Computed values

Crystal & Space group & Method & Remark & Result \\
\hline
La5Ga4 & C2/m & DFT (r2SCAN) & - & Re(ε) at 633 nm -3.4; ε2 at 633 nm 23 \\
ErMo2SbO9 & C2/c & hybrid DFT (HSE06) & 4f levels left out & calculated minimum direct band gap 4.25 eV; calculated band-gap energy (incl. SOC) 4.21 eV; calculated smallest same-k valence-to-conduction gap with SOC 4.25 eV \\